DFT results

Q: What does HSE06 ΔSCF on r2SCAN geometries give for a Zn atom (neighbours O at 1.97, 1.99, 2.00 and 2.00 Å; nearest metal Zn at 2.75 Å) in indium zinc oxide (amorphous, 1 In per 3 Zn) (defect-free, quenched sample 6) (remark: not checked against measurements; a learned potential made the glass)?
A: The Zn 2p core-level binding energy shift relative to the Zn average in the defect-free film is -0.31 eV.

Q: What does r²SCAN give for iridium diffusion via vacancies in RhAl in Pm-3m (starting from Ir on Al's site and a vacancy of Al, whose lowest pair has Ir moved to Rh's site) (remark: this method missed its lab check; an upper bound)?
A: The extrinsic diffusion activation energy (fixed vacancy concentration) is 2.07 eV.

Q: What does HSE06 give for a palladium atom occupying an aluminum lattice site (Pd_Al) in 2H-AlN (charge +1, spin 1, about C3v symmetry, nucleus: N with 4 Al at 1.87 to 1.90 Å, 4.79 Å from the atom with the most spin, mean of 6 alike)?
A: The principal component of A(¹⁴N) with the smallest absolute value is 0.52 MHz, the intermediate-magnitude principal value of the ¹⁴N hyperfine tensor is 0.53 MHz, the principal ¹⁴N hyperfine coupling constant of largest magnitude is 2.33 MHz and the core contribution to A_iso(¹⁴N) is -0.54 MHz.

Task: estimate the r2SCAN+rVV10 result for the ligand transfer F* + SiBr4 → Br* + SiFBr3, which hands Br to a top Mg atom (originally bonded to 5 F) on MgF2 (110) surface (1.58 nm² cell) (remark: not checked against measurements; the ligand ends on another atom).
Answer: ΔE_r from the lowest-energy bound state found to the separated products 1.01 eV

Q: What does r²SCAN give for a missing oxygen atom adjacent to a scandium atom occupying a hafnium lattice site (v_O–Sc_Hf) in monoclinic HfO2 (in its lowest form at each charge) (remark: the supercell may bias an open shell's anisotropy; not checked against measurements)?
A: The formation energy sensitivity to equibiaxial tensile strain in the (001) plane for the defect with charge 0, ∂E_form/∂ε is 24 meV/% and the ∂E_form/∂ε for [100] uniaxial loading with free lateral relaxation, tensile strain positive, charge 0 is -5 meV/%.

Task: estimate the PBE0-D3(BJ)//ωB97X-D3(BJ) result for the gas-phase ligand exchange Ru(C2H5)Cp(CO)2 + SiH2I2 → RuCpI(CO)2 + SiH2ICH2CH3 (remark: not checked against measurements).
Answer: H(products) − H(reactants) at 298 K -71.3 kJ mol⁻¹

Q: What does RPBE give for a single Ni atom adsorbed on Ag(110) (remark: the same calculation in r2SCAN+rVV10 missed its lab check on barriers; the adatom is metastable, as it's lower once it enters or rearranges the surface)?
A: The surface migration energy by the hopping mechanism, easiest direction is 0.291 eV, the ΔE_hop, second easiest direction is 1.184 eV and the surface exchange barrier is 0.224 eV.

Task: estimate the PW6B95-D3(BJ)//ωB97X-D3(BJ) result for the gas-phase protolysis NbH3Cp2 + CH3OH → NbH3(CH3O)Cp + CpH (remark: the same calculation in ωB97M-V missed its lab check on transition metals' reaction enthalpies).
Answer: H(products) − H(reactants) at 298 K 105.2 kJ mol⁻¹